The (100) face of PtPdSi2 (space group Pmn21) (5.3 Å slab) was studied in PBEsol, where its nearest-neighbor distance averaged over all atoms equals 2.381 angstrom, its film thickness measured between the outermost atomic centers equals 3.398 angstrom and its shortest interatomic distance equals 2.362 angstrom.